Calculated properties

With LAK on r2SCAN geometries, we obtain for an O atom (bonded to 4 In at 2.15 to 2.30 Å) in amorphous 4:1:1 indium-gallium-zinc oxide (quenched, defect-free, sample ID 7) (remark: such values missed their lab check; a learned potential made the glass) a ¹⁷O C_Q of -2.40 MHz.
Calculations on the reaction HCN* → CH* + N* on Si-terminated TaSi2(10-12) precovered with 7.9 Si per nm² (1.53 nm² cell) with harmonic transition-state theory on optB88-vdW//rev-vdW-DF2 (remark: the same calculation in rev-vdW-DF2 missed its lab check on clean surfaces' barriers; the surface itself rearranges) yield a log10 of the reverse rate coefficient in s⁻¹ per surface site at 300 °C, for unit coverages of the reacting species of -5.3.
With r2SCAN, we obtain for a Ga atom (with a share of the trapped electrons; neighbours O at 1.87, 1.97 and 1.99 Å; nearest metal Ga at 2.67 Å; 1.71 Å from the defect) at an O vacancy (charge 0; the missing O was bonded to 3 Ga; nearest metals Ga at 1.6 Å, Ga at 1.7 Å, Ga at 2.3 Å, Ga at 2.9 Å and Ga at 3.1 Å) in amorphous indium-gallium oxide (1:2 In:Ga) (remark: such values missed their lab check; a learned potential made the glass) a ⁷¹Ga C_Q of -26.6 MHz and an EFG asymmetry parameter η of 0.48.
With HSE06 ΔSCF on r2SCAN+rVV10 geometries, we obtain for a C atom (in C13H17O4Zr; bonded to 3 C and Zr) of the adsorbed product of the step O-Zr(MeCp)2(OMe)* + O3 → O-Zr(MeCp)(OMe)(MeCpO3)* (earlier: Zr(MeCp)2Me(OMe) binds at O-H and loses Me as CH4) on hydroxylated α-cristobalite SiO2(101) (single silanols, 4.9 OH/nm²) (adsorption density 0.61 nm⁻²) (remark: its lab check passed, but had no case like this; the product may have lower forms) a C 1s BE (vs. E_vac of the adsorbate-free surface, one-point calibration to experiment) of 290.99 eV.
Calculations on ZnEt2 adsorbed on zinc-blende ZnS(110), with one H2S for each top Zn, a third of them split into SH and H (coverage 0.82 per nm², intact) with r2SCAN+rVV10 yield an adsorbate net charge from Bader analysis of -0.03 e and a vacuum level shift ΔE_vac due to adsorption of 0.07 eV.
Calculations on the point defect B(i) in cubic gold (Au) [Fm-3m] (p(B2H6) = p(H2) = 1 bar, assuming no compound formation) with PBEsol on rescaled r2SCAN geometries (remark: the same calculation in r2SCAN missed its lab check on heats of solution; beyond the dilute limit, so only a formal value) yield a log₁₀ ceq (dissolved B atoms per host atom, T = 800 °C) of -1.3.
Calculations on the band of the bend of OH bonded to two Al (the 4th highest in wavenumber of 4 such; one mode per cell) at the reacting site after the step O-H* + HfCl4 → O-HfCl3* + HCl on a-Al2O3 (7.2 OH/nm²) (simulation cell of 1.1 nm²) with PBEsol (remark: not checked against measurements; one small patch, and a learned potential made the glass; other bonds also changed, which the equation doesn't show; the product may have lower forms; rough, from few k-points) yield an IR band intensity per simulation cell (sum over both field directions parallel to the surface) of 120 km/mol.
With PBEsol on rescaled r2SCAN geometries, we obtain for one Cl atom captured by the B monovacancy in hexagonal niobium diboride (NbB2) [P6/mmm] (remark: not checked against measurements; the real crystal is probably full of vacancies, unlike this ideal one; the small cell strains the interstitial, raising its energy) a log10 of the vacancy-to-host-atom ratio at which half of the chlorine is trapped at 100 °C of -47.3, a log10 of the vacancy-to-host-atom ratio at which half of the chlorine is trapped at 400 °C of -26.7 and a log10 of the vacancy-to-host-atom ratio at which half of the chlorine is trapped at 800 °C of -17.1.